First-principles data

ordered AlTe0.25S0.75 in #221 | DFT (PBEsol) (remark: doubtful: the cell and its end members may not have kept one structure) | mixing enthalpy with respect to Fm-3m AlTe and Fm-3m AlS 94.79 meV atom⁻¹
NbVRu2 in P4/mmm, (110) surface, 8.2 Å film | DFT (PBEsol) | work function Φ 4.7 eV
Nb2PdSi2 in #127 | DFT (r2SCAN) | electronic DOS in a window of about ±0.4 eV centered on the Fermi energy 0.532 states/eV per atom
Fe2B (iron hemiboride) in #140, Ga_B center, 12.5% Ga | BEEF-vdW | electronic DOS in a window of about ±0.4 eV centered on the Fermi energy 0.739 states/eV per atom | near-EF spin polarization -30.69 % | total magnetization of the cell 32.7 Bohr magnetons | highest spin moment of any atom 2.150 Bohr magnetons
Mg3N2 (trimagnesium dinitride) in #167, (11-20) facet, 8.1 Å film | DFT (PBEsol) | electron affinity (EA) 2.5 eV
YCuAl in #157, Pb_Al center, 1 in 9 | TM (remark: doubtful: it includes the strain energy of another functional's geometry) | substitution energy E_sub 0.2 eV
SrCdSbBr in #166, Se_Sb center, 1 in 8 | rev-vdW-DF2 (remark: doubtful: the moment doesn't fit the electron count, so bands are partly filled on this k-mesh) | total magnetization of the cell 0.592 Bohr magnetons | highest spin moment of any atom 0.035 Bohr magnetons
CdCl2 (cadmium(II) chloride) in #166, two-dimensional (2D) nanosheet, 2 layers | DFT-LDA (remark: doubtful) | directionally averaged hole effective mass (harmonic mean) 1.051 m0
U2Co2Sn in #127, (100) facet, 3.6 Å film | PBEsol+SOC | E_surf 2.0 J/m²
BaCu3O4 in #65, Bi_Cu center (site 1 of 2), 8.33% Bi | DFT (r2SCAN) | electronic DOS in a window of about ±0.4 eV centered on the Fermi energy 0.185 states/eV per atom | near-EF spin polarization -40.52 % | total magnetization of the cell 4.282 Bohr magnetons | highest spin moment of any atom 0.522 Bohr magnetons
Fe8Co in #139, (110) facet, 11.9 Å film | DFT (r2SCAN) | work function Φ 4.9 eV
AgPd23Cu8B4 in #99 | DFT (PBEsol) | electronic DOS in a window of about ±0.4 eV centered on the Fermi energy 0.588 states/eV per atom
Fe5Pt in #166 | DFT (r2SCAN) (remark: not the ground state) | unit-cell parameter a 3.991 angstrom | length of lattice vector c 19.95 angstrom | mass density 8.583 g/cm^3 | ⟨dNN⟩ 2.388 angstrom | shortest interatomic distance 2.323 angstrom
Y3Sc4InN8 in #8, neutral V_Sc center (site 1 of 4), 32-atom cell | DFT (r2SCAN) (remark: doubtful: the moment doesn't fit the electron count, so bands are partly filled on this k-mesh) | total magnetization of the cell 1.452 Bohr magnetons | highest spin moment of any atom 0.320 Bohr magnetons
A15 Ti3Ir, Mg_Ir center, 1 in 8 | PET-OMat-S (machine-learned potential) | substitution energy E_sub 3.4 eV
LiRaFeF6 in #149 | DFT (PBEsol) | formation enthalpy -2.9 eV per atom